{"formula": "hexagonal SrPtO3", "sg": "P6_322", "case": "on the lattice of CaPtO3", "xc": "DFT-LDA", "theoretical E_gap [eV]": 2.07}
{"formula": "cubic Ti3Sn", "sg": "Pm-3m", "case": "-1.2% biaxial strain in the (110) plane", "xc": "HSE06 hybrid DFT", "volume per atom [Å³ per atom]": 17.5}
{"formula": "NbPt", "sg": "Pmma", "xc": "r2SCAN meta-GGA", "D(E) averaged from about 0.2 eV below to about 0.2 eV above E_F [states/eV per atom]": 0.799, "⟨v_F⟩ [10⁵ m/s]": 4.395, "Voigt–Reuss–Hill shear modulus [GPa]": 111.6, "modulus of elasticity (Hill average) [GPa]": 291.0, "Poisson's ratio (Voigt–Reuss–Hill average)": 0.304, "speed of sound (longitudinal, polycrystalline) [km/s]": 5.186}
{"formula": "cubic KBaSb", "sg": "F-43m", "xc": "HSE06 hybrid DFT", "theoretical direct gap E_g,dir [eV]": 1.958, "Voigt–Reuss–Hill shear modulus [GPa]": 10.39, "modulus of elasticity (Hill average) [GPa]": 26.63, "single-crystal elastic constant C11 [GPa]": 37.18, "single-crystal elastic constant C12 [GPa]": 11.91, "single-crystal elastic constant C44 [GPa]": 9.11}
{"formula": "tetragonal Fe7Pt2Co5", "sg": "P4/mmm", "xc": "r2SCAN meta-GGA", "net magnetization [μB per atom]": 2.16}
{"formula": "monoclinic Zr6MoWN12", "sg": "Cm", "case": "+1% uniaxial strain along [010]", "xc": "DFT (PBEsol)", "electron effective mass m* [m_0]": 0.89}
{"formula": "trigonal Ba2ScAl3O8", "sg": "P3", "xc": "HSE06 hybrid DFT", "theoretical E_gap [eV]": 5.30}
{"formula": "hexagonal NdAuAl", "sg": "P-62m", "xc": "WC", "net magnetization [μB per atom]": 1.16}
{"formula": "monoclinic NbCdI4", "sg": "C2/m", "xc": "r²SCAN+D3(BJ)", "remark": "doubtful: the cells may be in different spin or electronic states, so their differences needn't come from the stated change", "mean distance between the niobium site and the 6 closest atoms [Å]": 2.844}
{"formula": "tetragonal Ru4ZnGa5", "sg": "P4/mmm", "xc": "PET-MAD-S 1.6 (machine-learned potential)", "lowest zone-center optical phonon frequency (negative if imaginary) [1/cm]": 53.05}
{"formula": "monoclinic Ag2CdCl4", "sg": "C2/m", "xc": "HSE06 hybrid DFT", "electron effective mass m* [m_0]": 0.33}
{"formula": "monoclinic Ba2LaNbO6", "sg": "C2/m", "case": "+3% uniaxial strain along [010]", "xc": "HSE06 hybrid DFT", "theoretical direct gap E_g,dir [eV]": 4.673, "ΔE vs. the undeformed cell [meV atom⁻¹]": 5.932, "σ (uniaxial, tension positive) [GPa]": 4.118}